Computed values

formula & symmetry & method & remark & result \\
\hline
ordered Hf$_{0.25}$Zr$_{0.5}$Ti$_{0.25}$SO & C2 & SevenNet-l3i5 (machine-learned potential) & - & highest zone-centre vibration of the computed cell 775.7 cm⁻¹ \\
Ta$_{5}$Ti$_{3}$Si$_{8}$ & Cm & PET-OMAD-S (machine-learned potential) & - & highest zone-centre vibration of the computed cell 472.5 cm⁻¹; energy of mixing from TiSi and TaSi in the Pnma structure -17.75 meV/atom \\
ordered PbMg$_{0.5}$Cd$_{0.5}$SnSe$_{3}$ & C2 & PET-MAD-S 1.6 (machine-learned potential) & - & highest zone-centre vibration of the computed cell 200.1 cm⁻¹; energy of mixing from PbCdSnSe3 and PbMgSnSe3 in the Imm2 structure 0.215 meV/atom \\
LaNdNi4Ge2Sb2 & Imma & SevenNet-l3i5 (machine-learned potential) & - & highest zone-centre vibration of the computed cell 247.0 cm⁻¹; energy of mixing from LaNi2GeSb and NdNi2GeSb in the P4/nmm structure -0.404 meV/atom \\
La6Ru6Zn2Cd & Immm & PET-OMat-S (machine-learned potential) & - & highest zone-centre vibration of the computed cell 181.7 cm⁻¹; energy of mixing from La2Ru2Zn and La2Ru2Cd in the Immm structure 5.422 meV/atom \\
Ag$_{2}$Ga$_{3}$Sn$_{3}$ & C222 & SevenNet-l3i5 (machine-learned potential) & - & highest zone-centre vibration of the computed cell 122.5 cm⁻¹ \\
Zr$_{3}$Ti$_{2}$Pt & Cmmm & PET-OMat-S (machine-learned potential) & - & highest zone-centre vibration of the computed cell 232.1 cm⁻¹; energy of mixing from Ti5Pt and Zr5Pt in the Cmmm structure 6.126 meV/atom \\
ordered BaHf$_{0.5}$Zr$_{0.5}$F$_{6}$ & C222 & PBEsol & - & highest zone-centre vibration of the computed cell 560.4 cm⁻¹; energy of mixing from BaZrF6 and BaHfF6 in the Cmme structure -0.066 meV/atom; shear modulus (Hill average) 27.27 GPa; Young's modulus (Hill average) 73.13 GPa; Poisson's ratio (Hill average) 0.341; longitudinal speed of sound in a polycrystal 4.543 km/s \\
Ba$_{2}$CuAgF$_{12}$ & C2/m & SevenNet-l3i5 (machine-learned potential) & doubtful & highest zone-centre vibration of the computed cell 490.8 cm⁻¹; energy of mixing from BaAgF6 and BaCuF6 in the C2/m structure 3.624 meV/atom \\
ordered Mg$_{0.5}$Zn$_{0.5}$Pb$_{3}$S$_{3}$Se & Imm2 & SevenNet-0 (machine-learned potential) & - & highest zone-centre vibration of the computed cell 249.9 cm⁻¹ \\
Ta$_{3}$MoRh$_{2}$Co$_{2}$ & Fmm2 & PET-OMat-S (machine-learned potential) & - & highest zone-centre vibration of the computed cell 231.5 cm⁻¹; energy of mixing from Mo2RhCo and Ta2RhCo in the Pmmm structure -5.657 meV/atom \\
Cs$_{4}$H$_{2}$FBr & Pmmm & LDA & - & highest zone-centre vibration of the computed cell 669.9 cm⁻¹ \\
Al8P5BiAs2 & Pm & GFN1-xTB (tight binding) & - & highest zone-centre vibration of the computed cell 386.7 cm⁻¹ \\
zinc-blende aluminium phosphide & - & PBEsol & - & highest zone-centre vibration of the computed cell 434.1 cm⁻¹ \\
Ni$_{9}$Ga$_{3}$BC$_{2}$ & P-3m1 & PET-OMat-S (machine-learned potential) & - & highest zone-centre vibration of the computed cell 715.5 cm⁻¹ \\
Au$_{6}$In$_{5}$Bi & R32 & PET-OMat-S (machine-learned potential) & - & highest zone-centre vibration of the computed cell 141.1 cm⁻¹; energy of mixing from AuBi and AuIn in the P63/mmc structure -4.345 meV/atom \\
Ba$_{2}$Sr$_{2}$HfSnS$_{8}$ & Pm & MACE-MPA-0+D3(BJ) (machine-learned potential) & - & highest zone-centre vibration of the computed cell 399.7 cm⁻¹ \\
Cd$_{3}$Zn$_{2}$HgO$_{6}$ & C2/m & PBEsol & - & highest zone-centre vibration of the computed cell 461.9 cm⁻¹ \\
Ca$_{4}$MnHgO$_{6}$ & C2/m & MACE-MPA-0 (machine-learned potential) & - & highest zone-centre vibration of the computed cell 423.3 cm⁻¹ \\
MoWPd2Pt2 & Pmm2 & EAM (force field) & - & highest zone-centre vibration of the computed cell 188.8 cm⁻¹; energy of mixing from MoWPt4 and MoWPd4 in the Pmmn structure 11.62 meV/atom \\
ordered YHf$_{0.5}$Ti$_{1.5}$Rh$_{3}$ & I4mm & SevenNet-0 (machine-learned potential) & - & highest zone-centre vibration of the computed cell 206.9 cm⁻¹; energy of mixing from YHf2Rh3 and YTi2Rh3 in the P4/mmm structure 8.108 meV/atom \\
Ba2Ag3PdZn4 & C222 & SevenNet-0 (machine-learned potential) & doubtful: it relaxed to a cell whose proportions differ from the given one's by over 8% & highest zone-centre vibration of the computed cell 143.2 cm⁻¹ \\
Rb$_{6}$Li$_{2}$Ag$_{4}$BiSb$_{3}$ & Cm & MACE-MPA-0 (machine-learned potential) & doubtful: it relaxed to a cell whose proportions differ from the given one's by over 8% & highest zone-centre vibration of the computed cell 221.8 cm⁻¹; energy of mixing from Rb3LiAg2Bi2 and Rb3LiAg2Sb2 in the Pm structure 0.167 meV/atom \\
YAgTeS & Cmm2 & BEEF-vdW & - & highest zone-centre vibration of the computed cell 284.9 cm⁻¹; energy of mixing from YAgS2 and YAgTe2 in the P-421m structure 22.75 meV/atom \\
Pb$_{2}$ScBiO$_{6}$ & R-3 & SevenNet-l3i5+D3(BJ) (machine-learned potential) & - & highest zone-centre vibration of the computed cell 667.5 cm⁻¹ \\
ordered Pb$_{2}$CdTe$_{0.5}$S$_{0.5}$Se$_{2}$ & C2 & PET-OMAD-S (machine-learned potential) & - & highest zone-centre vibration of the computed cell 184.9 cm⁻¹; energy of mixing from Pb2CdSSe2 and Pb2CdTeSe2 in the Imm2 structure 0.545 meV/atom \\
Ni$_{2}$Co$_{3}$Cu$_{3}$Al$_{8}$ & Amm2 & EAM (force field) & - & highest zone-centre vibration of the computed cell 336.4 cm⁻¹ \\
Sn$_{2}$SiSe$_{3}$S & Cm & PET-OMAD-S (machine-learned potential) & - & highest zone-centre vibration of the computed cell 450.2 cm⁻¹ \\
Sc$_{3}$Cu$_{2}$AgSe$_{6}$ & P-31m & MACE-MPA-0 (machine-learned potential) & - & highest zone-centre vibration of the computed cell 234.5 cm⁻¹ \\
HfTaCrN$_{3}$ & C2/m & r2SCAN & doubtful & highest zone-centre vibration of the computed cell 668.9 cm⁻¹ \\